formula & space group & system & expt. & functional & result \\
\hline
SrMg9Y2 & R-3m & neutral Mg-on-Y antisite, 48-atom cell & - & LDA & DOS within ~0.4 eV of EF 0.792 states/eV per atom \\
FrNa2AsS4 & I-42m & (100) surface, 10.8 Å film & - & HISS & electron affinity 2.81 eV \\
Hf3AlN & Cmcm, No. 63 & Ag_Hf (14-fold site), 1/18 substitution & - & r2SCAN & unit-cell parameter a 3.269 angstrom; b-axis length 11.38 angstrom; unit-cell edge length c 8.957 angstrom; average of the 2 shortest interatomic distances from the doping site 2.474 angstrom; ΔV/V (per-atom volumes) 0.311 % \\
LuPb2 & I4/mmm & (100) surface, 7.7 Å film & - & vdW-DF2 & work function Φ 3.50 eV \\
Cu2TlInS4 & I-4, No. 82 & Si_Tl, 1/4 substitution & - & r2SCAN & substitution energy E_sub -0.04 eV \\
PtNi3Cu2Al4 & P3m1 & Cd substituting for Al (next to 3 Al, 2 Ni and 3 Pt), 1 in 16 & - & r2SCAN & substitution energy E_sub 1.61 eV \\
AgCd2GaS2Se2 & Pm, No. 6 & Al_Ga, 1/4 substitution & - & r2SCAN & unit-cell parameter a 6.833 angstrom; b-axis length 4.076 angstrom; unit-cell edge length c 7.298 angstrom; average of the 4 shortest interatomic distances from the doping site 2.388 angstrom; ΔV/V (per-atom volumes) -0.145 % \\
Co2NiAl & I-4m2, No. 119 & neutral V_Ni, 32-atom supercell, referenced to the pure elements & - & PBEsol & E_f 1.69 eV \\
Ni5Cu7 & Pmm2, No. 25 & neutral V_Ni (site 4 of 5), cell size N_atoms = 48 & - & PBEsol & DOS within ~0.4 eV of EF 1.036 states/eV per atom; DOS spin polarization near EF -15.58 %; total magnetic moment per cell 3.334 Bohr magnetons; highest spin moment of any atom 0.353 Bohr magnetons \\
MgZn2S2Te & Imm2, No. 44 & (100) face, 10.0 Å slab & - & r2SCAN+D4 & electron affinity 3.24 eV \\
RbNaAgSb & P21/m, No. 11 & neutral Ag_Sb, cell size N_atoms = 32 & - & r2SCAN & mean outward displacement of first-shell atoms from the defect site -0.020 angstrom; largest host-atom relaxation distance 0.150 angstrom \\
Nb2O5 & Pmmn, No. 59 & - & Nb2O5 (phase not stated): band gap = 3.4 eV (approximate) & rVV10 & calculated VBM–CBM gap 2.22 eV \\